compound, space group, case, theory, remark, result, experimental value
Ga3In2Sb5, "R3m, rhombohedral", -, r2SCAN+SOC, -, theoretical Eg 0.00 eV, "Ga0.6In0.4Sb (alloy, F-43m): band gap 0.4 eV (polycrystal, 300 K, electrical and optical)"
AgZnLa2Ge2, "P-6m2, hexagonal", -, HSE06, doubtful: it includes the strain energy of another functional's geometry, ΔHf -0.71 eV/atom, -
GaCu3Ba2, "Pmm2, orthorhombic", -, PBEsol, -, Debye characteristic temperature from elastic data 183.2 K, -
HfLa2MgO6, "R-3, rhombohedral", -, PBEsol, without LO-TO splitting, maximum zone-center phonon frequency (no LO-TO splitting) 707 cm⁻¹, -
GaNiF6, "R-3, rhombohedral", -, PBEsol+DMFT, -, maximum PM-phase persistent d-shell moment 2.815 μB; largest instantaneous d-electron local moment 2.844 μB, -
GaIn4P2Sb3, "R3m, rhombohedral", -, TM, doubtful: the cell isn't fully relaxed, ΔHf -0.05 eV/atom, -
AgCdCaBa, "Amm2, orthorhombic", -, r2SCAN, -, ΔHf -0.27 eV/atom, -
AlGaInP3, "C2221, orthorhombic", -, DD-PBE0+SOC, -, theoretical direct band gap 2.238 eV, -
RuCu8, I4/mmm, -, PBEsol, without LO-TO splitting, maximum zone-center phonon frequency (no LO-TO splitting) 239 cm⁻¹, -
Mg2SrAsSb, "P3m1, trigonal", at the lattice parameters of CaMg2AsSb, TASK, -, theoretical Eg 2.05 eV, -
SiH, "R-3m, rhombohedral", -, r2SCAN+D3(BJ), -, unit-cell parameter a 3.865 angstrom; lattice constant c 14.60 angstrom; density ρ 1.535 g/cm^3; mean nearest-neighbor separation 1.487 angstrom, -
AlGaCu2Te4, "I-4, tetragonal", -, MS-B86bl, -, mean atomic volume 27.5 Å^3/atom, -